| crystal | case | theory | remark | 0 K dissociation energy [eV] |
|---|---|---|---|---|
| gas-phase reaction IrO₂Cl⁻ → IrOCl + O⁻ | - | ωB97M-V//ωB97X-D3(BJ) | not checked against measurements; unsure, as CCSD(T) disagrees | 5.86 |
| SH elimination from gaseous Ge(SH)₄⁺ yielding Ge(SH)₃⁺ | - | ωB97M-V//ωB97X-D3(BJ) | not checked against measurements | 1.03 |
| CFCFO⁻ formation by gas-phase elimination of atomic O from (COF)₂⁻ | parent molecule: oxalyl fluoride | ωB97M-V//ωB97X-D3(BJ) | not checked against measurements | 6.84 |
| reaction SnOCl⁺(g, rearranged) → SnCl(g) + O⁺(g) | - | ωB97M-V//ωB97X-D3(BJ) | not checked against measurements | 8.50 |
| gas-phase dissociation MoH2Cl2⁺ (rearranged) → MoH2Cl⁺ (rearranged) + Cl | - | ωB97M-V//ωB97X-D3(BJ) | not checked against measurements; a ground state's spin is unsure | 3.27 |
| the gas-phase dissociation W(PH3)⁻ (rearranged) → W⁻ + PH3 | - | ωB97M-V//ωB97X-D3(BJ) | not checked against measurements; includes a large, rough spin-orbit shift | 2.06 |
| the gas-phase dissociation ZnH(SiH3)⁺ → ZnH⁺ + SiH3 | - | ωB97M-V//ωB97X-D3(BJ) | not checked against measurements | 1.72 |
| gas-phase dissociation Ta(NtBu)⁻ → Ta⁻ + NtBu | - | ωB97M-V//ωB97X-D3(BJ) | not checked against measurements; an atom's spin-orbit lowering may be too small | 6.14 |
| gas-phase dissociation GeMe2⁻ → GeMe⁻ + CH3 | - | ωB97M-V//ωB97X-D3(BJ) | not checked against measurements | 2.48 |
| gas-phase reaction AsOF₃⁻ → AsOF₂ + F⁻ | - | ωB97M-V//ωB97X-D3(BJ) | not checked against measurements; unsure, as CCSD(T) disagrees | 3.08 |
| the gas-phase dissociation AuCl(PF3)⁺ → AuCl⁺ + PF3 | - | ωB97M-V//ωB97X-D3(BJ) | not checked against measurements | 2.26 |
| gas-phase dissociation MoCpH(CO)⁺ → MoCp(CO) + H⁺ | - | ωB97M-V//ωB97X-D3(BJ) | not checked against measurements; a ground state's spin is unsure | 9.55 |
| the gas-phase dissociation CH2OMe⁺ → HCHO + CH3⁺ | parent molecule: methoxymethyl radical | ωB97M-V//ωB97X-D3(BJ) | not checked against measurements | 3.18 |
| the gas-phase dissociation WO2⁺ → WO⁺ + O | - | ωB97M-V//ωB97X-D3(BJ) | not checked against measurements | 5.81 |
| gas-phase dissociation AlMe(OAc)⁺ → Al(OAc) + CH3⁺ | - | ωB97M-V//ωB97X-D3(BJ) | not checked against measurements | 5.64 |
| gas-phase dissociation Si(CH2Ph)F3⁺ → SiF3 + CH2Ph⁺ | - | ωB97M-V//ωB97X-D3(BJ) | not checked against measurements | 2.23 |
| gas-phase dissociation BiMe2⁻ → BiMe + CH3⁻ | - | ωB97M-V//ωB97X-D3(BJ) | not checked against measurements | 2.66 |
| the gas-phase dissociation WF4(NH2)⁻ → WF3(NH2)⁻ + F | - | ωB97M-V//ωB97X-D3(BJ) | not checked against measurements | 5.39 |
| gas-phase dissociation SnCl2(NEt2)⁻ → SnCl(NEt2) + Cl⁻ | - | ωB97M-V//ωB97X-D3(BJ) | not checked against measurements | 1.75 |
| gas-phase dissociation SnH3(NHtBu)⁺ → SnH2(NHtBu)⁺ + H | - | ωB97M-V//ωB97X-D3(BJ) | not checked against measurements | 1.85 |
| gas-phase reaction CH₂CHO⁻ → HCO⁻ + CH₂ | parent molecule: vinoxy radical | ωB97M-V//ωB97X-D3(BJ) | not checked against measurements | 5.70 |
| the gas-phase dissociation SnCl(NMe2)⁺ → Sn(NMe2)⁺ + Cl | - | ωB97M-V//ωB97X-D3(BJ) | not checked against measurements; a structure keeps a stray imaginary mode | 2.61 |
| gas-phase dissociation Cu(PH3)⁻ (in loosely held pieces) → Cu⁻ + PH3 | - | ωB97M-V//ωB97X-D3(BJ) | not checked against measurements | 0.15 |
| reaction Cr(CO)₅⁺(g) → Cr(CO)₄(g) + CO⁺(g) | - | ωB97M-V//ωB97X-D3(BJ) | not checked against measurements; far from the other functionals; a ground state's spin is unsure | 8.30 |